DFT results

the tetragonal (P42/nmc) phase of ZrO₂ doped with Y on 6.25% of cation sites, with 1.56% of the O sites vacant for charge compensation (coherent with the (111) plane of the polar phase at -2% biaxial strain, in its own most stable orientation, one SQS supercell (Zr₃₀Y₂O₆₃)) was studied in DFT (r2SCAN) (remark: not checked against measurements), where its calculated energy band gap (counting any defect levels) equals 4.57 eV. Within hybrid DFT (HSE06), wurtzite GaN doped with Ca on 6.25% of cation sites and charge-compensated by vacancies on 2.08% of the N sites (σ = 0, single SQS configuration, Ga₄₅Ca₃N₄₇) (remark: this method missed its lab check) is found to have a calculated energy band gap (counting any defect levels) of 2.11 eV.